Computed values

compound  symmetry  system  functional  DOS near E_F (about ±0.2 eV) [states/eV per atom]
In2Sc6O(111) surface  Fm-3m, #225  15.4 Å thick layer  DFT-PBEsol  1.195
Ga2Pd8Ge(010) surface  Immm, #71  10.5 Å thick layer  DFT-r2SCAN  0.392
GaCu4Te5(11-20) surface  R3m, #160  8.3 Å thick layer  DFT-r2SCAN  0.493
SnMg7  I4/mmm, #139  -  DFT-r2SCAN  0.348